Computed values

Si(001)-(2×1) with all other surface sites capped by Cl, reaction Ge2H6(g) → GeH3* + GeH3* (dissociative adsorption) at the two atoms of one dimer (bare Si and bare Si), 2.36 nm² surface cell by transition-state theory on r2SCAN+rVV10 (remark: this method missed its lab check on barriers; a lower path may exist) → log10(k/s⁻¹) from the adsorbed state at 800 °C 8.7, log10(k/s⁻¹) from the adsorbed state at 1000 °C 9.4
H-precovered Si(001)-(2×1), reaction site excepted, with one P atom in the subsurface directly under the site, reaction Cl* + H* → HCl(g) (recombinative desorption) at neighbouring atoms of two dimers in one row (Si-Cl and Si-H), 2.36 nm² surface cell by transition-state theory on HSE06-D3(BJ)//r2SCAN+rVV10 (remark: r2SCAN+rVV10 missed its lab check on barriers; its electronic state is in doubt; the products lie above the transition state) → log k (base 10, s⁻¹), 400 °C -1.2, log k (base 10, s⁻¹), 600 °C 2.2, log k (base 10, s⁻¹), 800 °C 4.3, log k (base 10, s⁻¹), 1000 °C 5.7
H-passivated Ge(001)-(2×1), reaction H* + H* → H2(g) (recombinative desorption) with one atom from each of two neighbouring top atoms that aren't dimerised (GeH-H and GeH-H), 2.56 nm² surface cell by transition-state theory on rev-vdW-DF2//r2SCAN+rVV10 (remark: r2SCAN+rVV10 missed its lab check on barriers; a lower path may exist) → log k (base 10, s⁻¹), 300 °C -0.3, log k (base 10, s⁻¹), 400 °C 2.1, log k (base 10, s⁻¹), 500 °C 3.8
OH-terminated α-Al₂O₃(0001) (hydroxylated, 15.3 bridging groups per nm²), etch step *Al + *OH + HF(g) + NH3(g) → *Al-F + H2O(g) + NH3(g) (HF turning OH into H2O, with NH3 as the proton's relay), 1.37 nm² surface cell by transition-state theory on rev-vdW-DF2//r2SCAN+rVV10 (remark: not checked against measurements; a lower path may exist; a surface atom is also pulled from its site; the products lie above the transition state) → log10(k/s⁻¹) from the adsorbed state at 25 °C -16.3, log10(k/s⁻¹) from the adsorbed state at 250 °C -4.4, log10(k/s⁻¹) from the adsorbed state at 600 °C 1.9
otherwise H-terminated Si(111), reaction Cl* + H* → HCl(g) (recombinative desorption) at two neighbouring top atoms (Ge-Cl and Ge-H), 1.15 nm² surface cell by transition-state theory on r2SCAN+rVV10 (remark: this method missed its lab check on barriers; a state with two lone dangling bonds may have a lower, spin-polarized form; the products lie above the transition state; the saddle may be that of another motion) → log k (base 10, s⁻¹), 400 °C -2.3, log k (base 10, s⁻¹), 600 °C 1.6, log k (base 10, s⁻¹), 800 °C 4.0, log k (base 10, s⁻¹), 1000 °C 5.7
α-cristobalite SiO2(101) with 4.9 Si-H per nm², etch step (*O)3SiH + HF(g) + HF(g) → (*O)2SiHF + *OH + HF(g) (HF breaking the Si-O back bond, with a second HF as the proton's relay), 1.63 nm² surface cell by transition-state theory on HSE06-D3(BJ)//r2SCAN+rVV10 (remark: r2SCAN+rVV10 missed its lab check on barriers) → log10(k/s⁻¹) for barrier crossing from the adsorbed state at 25 °C -3.5, log10(k/s⁻¹) for barrier crossing from the adsorbed state at 250 °C 2.7, log10(k/s⁻¹) for barrier crossing from the adsorbed state at 600 °C 5.9
clean Si(001)-2×1, strained by +1.5% in its plane, reaction C (second layer) + Si (top layer) → C (top layer) + Si (second layer) (direct exchange between the top two layers; the two bonded atoms swap places directly, with no adatom or vacancy to help), 2.44 nm² cell by transition-state theory on HSE06-D3(BJ)//r2SCAN+rVV10 (remark: not checked against measurements; its electronic state is in doubt) → common logarithm of the rate constant in s⁻¹ for going from an intermediate over the barrier at 400 °C 1.4, common logarithm of the rate constant in s⁻¹ for going from an intermediate over the barrier at 600 °C 4.1, common logarithm of the rate constant in s⁻¹ for going from an intermediate over the barrier at 800 °C 5.8, common logarithm of the rate constant in s⁻¹ for going from an intermediate over the barrier at 1000 °C 7.0
H-covered Ge(110), reaction H* + H* → H2(g) (recombinative desorption) at two top atoms that surface each other across a trough (Ge-H and Sn-H), 1.36 nm² cell by transition-state theory on RPBE//r2SCAN+rVV10 (remark: r2SCAN+rVV10 missed its lab check on barriers) → log k (base 10, s⁻¹), 300 °C 5.7, log k (base 10, s⁻¹), 400 °C 7.1, log k (base 10, s⁻¹), 500 °C 8.0
amorphous InGaZnO₄ with an areal OH density of 6.9 groups/nm², reaction O-In(NMe2)2* + H2O → O-In(NMe2)(OH)* + HNMe2 (co-reactant's ligand exchange; following O-H* + In(NMe2)3 → O-In(NMe2)2* + HNMe2; the grafted In is bonded to one O and one OH of the surface), 1.16 nm² surface cell by transition-state theory on rev-vdW-DF2//r2SCAN+rVV10 (remark: r2SCAN+rVV10 missed its lab check on barriers; a barrierless path may exist; one patch of a glass that a learned potential made; the products lie above the transition state) → log10(k/s⁻¹) from the adsorbed state at 100 °C 9.6, log10(k/s⁻¹) from the adsorbed state at 200 °C 10.3, log10(k/s⁻¹) from the adsorbed state at 300 °C 10.7, log10(k/s⁻¹) from the adsorbed state at 400 °C 11.0
fluorinated monoclinic HfO2(-111), with 18.3 F per nm², ligand transfer F* + BCl3 → Cl* + BFCl2, which hands Cl to a top Hf atom (originally bonded to 5 F and 3 O; already with 2 Cl in place of as many F; already 2.8 Å from its original site), 1.31 nm² cell by transition-state theory on r2SCAN+rVV10 (remark: this method missed its lab check on barriers; a higher saddle may lie on the way; other bonds change too; the products lie above the transition state; the saddle covers only a later part of the step; the starting surface has a lower form; the surface is metastable, as it has a lower form) → log10(k/s⁻¹) from the adsorbed state at 150 °C 10.7, log10(k/s⁻¹) from the adsorbed state at 250 °C 11.1, log10(k/s⁻¹) from the adsorbed state at 350 °C 11.5
clean iridium (111) surface, reaction ZnEt* → Zn* + Et* (further dissociation; following ZnEt2 → ZnEt* + Et*; the grafted Zn is bonded to three Ir of the surface), 1.02 nm² surface cell by transition-state theory on rev-vdW-DF2//r2SCAN+rVV10 (remark: not checked against measurements) → log k (base 10, s⁻¹), 100 °C 6.8, log k (base 10, s⁻¹), 200 °C 7.7, log k (base 10, s⁻¹), 300 °C 8.3, log k (base 10, s⁻¹), 400 °C 8.7
bare wz-ZnO(101̄0), etch step *OH + *OH → *O + H2O(g) (H2O forming from OH and a neighbouring OH; once the site has reacted with 2 HCl), 1.34 nm² surface cell by transition-state theory on ωB97M-V//r2SCAN+rVV10 (remark: not checked against measurements; the initial surface may have a lower form; the products lie above the transition state) → base-10 logarithm of the rate constant over the barrier, in s⁻¹, at 25 °C -20.1, base-10 logarithm of the rate constant over the barrier, in s⁻¹, at 250 °C -5.8, base-10 logarithm of the rate constant over the barrier, in s⁻¹, at 600 °C 1.9